Calculated properties

Task: estimate the PBEsol result for V1 W1 (No. 227).
Answer: magnetization M 0.00 μB/atom